{"formula": "ordered InP0.75Sb0.25", "sg": "Amm2", "case": "neutral P on the Sb site, 32 atoms per supercell, pure elements as reference", "xc": "MACE-MPA-0 (machine-learned potential)", "defect formation energy [eV]": -0.54}